Calculated properties

Ti3ZnO in Cmcm
functional: HSE06
density of states within about 0.4 eV of the Fermi level: 0.449 states/eV per atom

Sr4CuNi3Ge2Si2 in Fmm2
functional: LDA
density of states within about 0.4 eV of the Fermi level: 0.652 states/eV per atom

Cu2SnBr6, neutral antisite tin on the copper sublattice in a sheet, 36-atom supercell
functional: r2SCAN
remark: doubtful
net spin moment of the cell: 0.500 μB
largest spin moment on one atom: 0.041 μB

NaMgSO4F in C2/c, neutral S vacancy, 32-atom cell
functional: PBEsol
net spin moment of the cell: 6 μB
largest spin moment on one atom: 1.242 μB
median energy of the optical transitions: 9.355 eV

rhombohedral perovskite KNbO3, radium-for-potassium substitution, 1 in every 7 substituted
functional: r2SCAN
computed widest gap near the Fermi level: 2.087 eV
computed gap between filled and empty levels: 0.000 eV

WMoS3Se in Imm2, #44, neutral sulfur vacancy (site 3 of 3), 24-atom supercell
functional: r²SCAN+D3(BJ)-ATM
computed gap between filled and empty levels: 0.116 eV

KBa3Nb4O12 in P4/mmm, #123, nitrogen-for-oxygen substitution (site 3 of 3), 1 in every 24 substituted
functional: r2SCAN
remark: doubtful
substitution energy: 2.93 eV

UOS in P4/nmm, (100) surface, 3.7 Å film
functional: PBEsol
remark: doubtful
work function: 4.35 eV